We ran one-shot HSE06 on r²SCAN+rVV10 orbitals and geometries on an M-phase (P21/c) HfO2 (-111) film with 5 layers of metal ions and vacuum on both sides (5 H2O adsorbed on each surface per 44 Å² cell) (remark: not checked against measurements; some molecules are loosely bound and turn easily; sensitive to the arrangement of H; the k-mesh can miss a band edge) and found that its E_vac − E_CBM(bulk) averaged over both faces is 1.53 eV. We ran HSE06 on r²SCAN+rVV10 geometries on a free-standing (100) film of 6 cation layers cut from monoclinic (P21/c) ZrO2 (with 2 × (O added as a peroxide) on each face per 28 Å² cell) (remark: not checked against measurements; the k-mesh can miss a band edge) and found that its E_vac − E_CBM(bulk) averaged over both faces is 4.79 eV. When a free-standing (010) film of 7 cation layers cut from polar orthorhombic (Pca21) Hf0.5Zr0.5O2 (polar axis c, Hf and Zr in alternate planes, bare) is calculated with HSE06 on r²SCAN+rVV10 geometries (remark: not checked against measurements; the k-mesh can miss a band edge), the bulk-referenced EA on the higher-vacuum-level side of the slab is 2.82 eV and the Eea relative to the bulk conduction-band edge (face with the lower vacuum energy) is 2.75 eV.